1. solid Al(C2H6Se)Cl3 (C2H6Se has SMILES C[Se]C), molecular crystal, space group Pbcm, 4 formula units per primitive cell: PBE0-D4//rev-vdW-DF2 (remark: the same calculation in rev-vdW-DF2 missed its lab check on differences between like compounds) sublimation energy at 0 K without ZPE 94.1 kJ/mol, enthalpy change on sublimation at 298 K 88.5 kJ/mol, D4 dispersion contribution to the static sublimation energy 78.7 kJ/mol